Simulation summary

Crystal; Space group; System; Functional; Result
Rb2Ca2SbBi; P4mm; -3% uniaxial strain along [100]; r2SCAN+D4; "energy relative to the unstrained cell 3.996 meV/atom; uniaxial stress, positive in tension -1.020 GPa"
chalcopyrite CuGaTe2; -; -0.75% uniaxial strain along [001]; DFT (r2SCAN); "energy relative to the unstrained cell 0.232 meV/atom; uniaxial stress, positive in tension -0.363 GPa"
orthorhombic Hf2ZrTiO8; Cmm2; -1.2% biaxial strain in the (001) plane; CHGNet 0.3.0 (machine-learned potential); "energy relative to the unstrained cell 3.717 meV/atom; mean in-plane stress, positive in tension -4.002 GPa"
monoclinic PbCdSn2Se4; P2/m; +1.6% biaxial strain in the (001) plane, other dimensions held; DFT (LDA); "energy relative to the unstrained cell 5.325 meV/atom; mean in-plane stress, positive in tension 2.050 GPa"
Cd5S2Se3; R3m; +0.5% biaxial strain in the (0001) plane; PET-OMat-S (machine-learned potential); "energy relative to the unstrained cell 0.400 meV/atom; mean in-plane stress, positive in tension 0.432 GPa"
alpha-PbO2-type GeO2; Pbcn; -0.75% biaxial strain in the (001) plane; LAK; "energy relative to the unstrained cell 2.523 meV/atom; mean in-plane stress, positive in tension -4.182 GPa"
rhombohedral GeSiC2; R3m; +3.6% shear strain between [1-100] and [0001]; mBEEF; "energy relative to the unstrained cell 4.376 meV/atom; shear stress 4.440 GPa"
rhombohedral GaAl4PSb4; R3m; +3% biaxial strain in the (0001) plane, other dimensions held; MACE-MPA-0 (machine-learned potential); "energy relative to the unstrained cell 19.30 meV/atom; mean in-plane stress, positive in tension 3.441 GPa"